{"formula": "Al₄Sn₃Ta₃S₂₀ (001)", "sg": "P1", "xc": "r²SCAN", "surface energy [J/m^2]": 0.0}
{"formula": "Sr₃AgAsO₆ (12-32)", "sg": "R-3c", "xc": "r²SCAN", "remark": "may be polar", "surface energy [J/m^2]": 1.0}
{"formula": "TlAlAs2", "sg": "I-42d", "case": "(101) surface", "xc": "r²SCAN", "surface energy [J/m^2]": 0.6}
{"formula": "LaScGe (001)", "sg": "I4/mmm", "xc": "r²SCAN", "surface energy [J/m^2]": 0.6}
{"formula": "KSn2I4Cl", "sg": "Cmcm", "case": "(110) surface", "xc": "r²SCAN", "surface energy [J/m^2]": 0.1}
{"formula": "Mg₁₀Sb₂Te₇ (101)", "sg": "I-4m2", "xc": "r2SCAN+rVV10", "surface energy [J/m^2]": 0.5}
{"formula": "TaW₂ (21-30)", "sg": "P-3m1", "xc": "r²SCAN", "surface energy [J/m^2]": 3.5}
{"formula": "KGdO₂ (10-17)", "sg": "R-3m", "xc": "r²SCAN", "surface energy [J/m^2]": 0.7}
{"formula": "CaMg₂Pt (101)", "sg": "Pnma", "xc": "r²SCAN", "surface energy [J/m^2]": 0.8}
{"formula": "Nb₄PtZn₂ (011)", "sg": "Cmmm", "xc": "r²SCAN", "surface energy [J/m^2]": 2.2}
{"formula": "ScW₃B₄ (104)", "sg": "Amm2", "xc": "r²SCAN", "surface energy [J/m^2]": 3.3}
{"formula": "KLiGdF₅ (100)", "sg": "P2₁/c", "xc": "r²SCAN", "surface energy [J/m^2]": 0.5}
{"formula": "Cd₂OS (102)", "sg": "I-42d", "xc": "r²SCAN", "surface energy [J/m^2]": 0.6}
{"formula": "TiNbAl₂ (106)", "sg": "Amm2", "xc": "r²SCAN", "surface energy [J/m^2]": 2.1}
{"formula": "HfSnO₄ (011)", "sg": "P2₁2₁2", "xc": "r²SCAN", "surface energy [J/m^2]": 1.6}
{"formula": "CsCl-type HfNi (221)", "case": "without spin polarization", "xc": "r²SCAN", "surface energy [J/m^2]": 2.0}
{"formula": "Mg₂SnSiP₄ (010)", "sg": "Pc", "xc": "r2SCAN+rVV10", "surface energy [J/m^2]": 0.9}
{"formula": "CaGa₂O₄ (monocalcium gallate)", "sg": "Fd-3m", "case": "(100) slab", "xc": "r²SCAN", "remark": "may be polar", "surface energy [J/m^2]": 1.4}
{"formula": "Bi2Si2O7", "sg": "C2/m", "case": "(001) surface", "xc": "r²SCAN", "surface energy [J/m^2]": 0.5}
{"formula": "CaAu₃Cd₂ (0001)", "sg": "P6₃/mmc", "case": "alternate slab termination", "xc": "r²SCAN", "surface energy [J/m^2]": 0.7}
{"formula": "KLa3SnTe3", "sg": "P21/m", "case": "(101) surface", "xc": "r2SCAN+rVV10", "surface energy [J/m^2]": 0.5}
{"formula": "Rb₂Li₂HfTe₄ (010)", "sg": "C222", "xc": "r2SCAN+rVV10", "remark": "may be polar", "surface energy [J/m^2]": 0.7}
{"formula": "Ba₆Ca₆Mg(CO₃)₁₃ (40-41)", "sg": "R3", "xc": "r²SCAN", "surface energy [J/m^2]": 0.7}
{"formula": "AcNbO4", "sg": "I41/a", "case": "(001) surface", "xc": "r2SCAN+rVV10", "surface energy [J/m^2]": 0.9}
{"formula": "NaCaGd₂AlTiO₈ (001)", "sg": "P-42₁m", "xc": "r²SCAN", "surface energy [J/m^2]": 0.5}
{"formula": "TiO₂ (titanium(IV) oxide)", "sg": "C2/m", "case": "(001) slab", "measured": "TiO2 (rutile, P42/mnm): mean surface energy = 2.2 J/m² (anhydrous surface)", "xc": "r²SCAN", "surface energy [J/m^2]": 0.9}
{"formula": "Bi₂Sb₂Te₇ (0001)", "sg": "R-3m", "xc": "r2SCAN+D4", "surface energy [J/m^2]": 0.1}
{"formula": "TaNi (010)", "sg": "Cmcm", "case": "without spin polarization", "xc": "r²SCAN", "surface energy [J/m^2]": 2.4}
{"formula": "HfPt₅Zn (112)", "sg": "P4/mmm", "xc": "r²SCAN", "surface energy [J/m^2]": 1.8}
{"formula": "MgHg3Se4", "sg": "P-43m", "case": "(210) surface", "xc": "r2SCAN+rVV10", "surface energy [J/m^2]": 0.4}
{"formula": "Nb₃Ru (100)", "sg": "P4/mmm", "xc": "r²SCAN", "surface energy [J/m^2]": 2.4}
{"formula": "WIr (100)", "sg": "P4/mmm", "xc": "r²SCAN", "surface energy [J/m^2]": 3.5}